{"formula": "LaNi4Rh", "sg": "Cmmm", "xc": "r2SCAN meta-GGA", "reflectance (450 nm) [%]": 58, "reflectance (550 nm) [%]": 61, "reflectance (633 nm) [%]": 63, "reflectance (650 nm) [%]": 63}
{"formula": "Ti3Mo2In", "sg": "P4/mmm", "xc": "r2SCAN meta-GGA", "states at the Fermi level per eV per atom of its element (Ti 3d)": 0.76, "states at the Fermi level per eV per atom of its element (Mo 4d)": 0.82, "states at the Fermi level per eV per atom of its element (In 5s)": 0.020, "states at the Fermi level per eV per atom of its element (In 5p)": 0.34}
{"formula": "Ca4NF5", "sg": "Immm", "xc": "r2SCAN meta-GGA", "volume [Å³/atom]": 14.9}
{"formula": "V2Co9Ni", "sg": "P4/mmm", "xc": "r2SCAN meta-GGA", "reflectance (450 nm) [%]": 65, "reflectance (550 nm) [%]": 63, "reflectance (633 nm) [%]": 67, "reflectance (650 nm) [%]": 68}
{"formula": "Ni2CuAl2", "sg": "C2/c", "xc": "r2SCAN meta-GGA", "colour CIELAB (L*)": 77, "colour CIELAB (a*)": 4, "colour CIELAB (b*)": 11, "colour CIELAB (C*)": 12}
{"formula": "Sc6PdIn2", "sg": "P-62m", "xc": "r2SCAN meta-GGA", "reflectance (450 nm) [%]": 43, "reflectance (550 nm) [%]": 44, "reflectance (633 nm) [%]": 49, "reflectance (650 nm) [%]": 50}
{"formula": "CsRbSnSe3", "sg": "C2/m", "xc": "r2SCAN+rVV10 shifted to the HSE06 gap", "refractive index at long wavelengths": 2.11, "electronic permittivity": 4.44, "refractive index at 589 nm": 2.24, "birefringence at long wavelengths": 0.108, "birefringence at 589 nm": 0.109, "onset of direct absorption at 1 per μm [eV]": 2.75}
{"formula": "CaMgF4", "sg": "Cmc21", "xc": "r2SCAN shifted to the HSE06 gap", "refractive index at 589 nm (along a)": 1.43, "refractive index at 589 nm (along b)": 1.42, "refractive index at 589 nm (along c)": 1.43}
{"formula": "Rb2RhO4", "sg": "C2/m", "xc": "r2SCAN meta-GGA", "largest spin moment within a sphere [μB]": 0.34}
{"formula": "LaZrSn", "sg": "I4/mmm", "xc": "r2SCAN meta-GGA", "shear modulus [GPa]": 37.6, "Young's modulus [GPa]": 94.8, "Poisson ratio": 0.26, "density [g/cm³]": 6.57, "hydrostatic bulk modulus [GPa]": 66.1, "universal anisotropy index": 0.69}
{"formula": "MnFe3S4", "sg": "P-43m", "xc": "r2SCAN meta-GGA", "electrons per atom (filled shells, Mn 3d)": 5.6, "band centre from the valence band top (filled shells, Mn 3d) [eV]": -2.97, "electrons per atom (filled shells, Fe 3d)": 6.5, "band centre from the valence band top (filled shells, Fe 3d) [eV]": -3.08, "electrons per atom (filled shells, S 3p)": 4.8, "band centre from the valence band top (filled shells, S 3p) [eV]": -4.16}
{"formula": "Cs4ThNp3Se8", "sg": "R-3m", "xc": "r2SCAN+rVV10", "magnetisation [T]": 0.28, "spin polarisation at Fermi level [%]": 68}
{"formula": "RbCdAuS2", "sg": "P2/c", "xc": "r2SCAN+rVV10 shifted to the HSE06 gap", "refractive index at 589 nm (nearly perpendicular to the bc plane)": 2.32, "refractive index at 589 nm (at 3° from c)": 2.34, "refractive index at 589 nm (along b)": 2.36}
{"formula": "Ti2TaTe6", "sg": "C2/m", "xc": "r2SCAN+rVV10", "plasma frequency [eV]": 3.03, "rms Fermi velocity [×10⁵ m/s]": 4.46, "resistivity times mean free path [×10⁻¹⁶ Ω m²]": 25.2, "lowest plasma frequency [eV]": 1.20, "highest plasma frequency [eV]": 3.84, "resistivity times mean free path along best axis [×10⁻¹⁶ Ω m²]": 16.0}
{"formula": "Sr2Cu3O4Br2", "sg": "I4/mmm", "xc": "r2SCAN meta-GGA", "electron mass (in the ab plane) [m_e]": 0.70}
{"formula": "Rb3Ce2ScS6", "sg": "C2/m", "xc": "r2SCAN+rVV10 shifted to the HSE06 gap", "onset of direct absorption at 1 per μm [eV]": 2.88, "calculated onset above band gap [eV]": 0.07, "onset of direct absorption at 10 per μm [eV]": 5.30, "direct absorption at 589 nm [per μm]": 0.00, "efficiency of an ideal solar cell 0.5 μm thick by direct absorption [%]": 5.0}
{"formula": "K2Ce(NO3)6", "sg": "P2_1/c", "xc": "r2SCAN meta-GGA", "field gradient Vzz (K) [×10²¹ V/m²]": -1.21, "field gradient's asymmetry (K)": 0.81, "quadrupole coupling size (K) [MHz]": 1.76, "highest NQR line (K) [MHz]": 0.969, "field gradient Vzz (Ce) [×10²¹ V/m²]": -3.32, "field gradient's asymmetry (Ce)": 0.22}
{"formula": "YRhAl", "sg": "Pnma", "xc": "r2SCAN meta-GGA", "resistivity times mean free path along worst axis [×10⁻¹⁶ Ω m²]": 48.9}
{"formula": "Cs2PtSb2", "sg": "Cmcm", "xc": "r2SCAN+rVV10", "nearest neighbours (Pt–Sb) [Å]": 2.67, "nearest neighbours (Cs–Pt) [Å]": 3.42, "nearest neighbours (Cs–Sb) [Å]": 3.82}
{"formula": "TiPdPt", "sg": "Pnma", "xc": "r2SCAN meta-GGA", "resistivity times mean free path along worst axis [×10⁻¹⁶ Ω m²]": 32.1}
{"formula": "LaAu6Al", "sg": "P4/mmm", "xc": "r2SCAN meta-GGA", "elastic constant (C11) [GPa]": 116, "elastic constant (C12) [GPa]": 108, "elastic constant (C13) [GPa]": 97.5, "elastic constant (C33) [GPa]": 164, "elastic constant (C44) [GPa]": 28.8, "elastic constant (C66) [GPa]": 14.0}
{"formula": "SrPtSn4", "sg": "Cmcm", "xc": "r2SCAN meta-GGA", "resistivity times mean free path along worst axis [×10⁻¹⁶ Ω m²]": 20.7}
{"formula": "C20H22F4I2N4O2", "sg": "P-1", "xc": "r2SCAN+rVV10", "electron density of states mass [m_e]": 3.2, "effective density of conduction states at 300 K [per cm³]": 1.4e+20, "distance to the next conduction band [eV]": 0.01, "hole mass [m_e]": 7.8, "hole density of states mass [m_e]": 5.4, "effective density of valence states at 300 K [per cm³]": 3.2e+20}
{"formula": "Y6AsTe5", "sg": "C2/m", "xc": "r2SCAN+rVV10", "interband ε2 (3 eV)": 3.0, "interband ε2 (5 eV)": 9.5}